{"formula": "NH on an a-SiO2 surface with an OH density of 4.1 nm⁻²", "case": "coverage 0.69 per nm², reacted: NH2 (with H from the surface, on O)", "xc": "ωB97M-V//r²SCAN+rVV10", "remark": "the same calculation in r2SCAN+rVV10 missed its lab check; one small patch, and a learned potential made the glass; the surface is metastable, as it has a lower form; other products may be lower", "adsorption energy of the reacted state relative to the gas-phase molecule (negative if exothermic) [eV]": -2.02}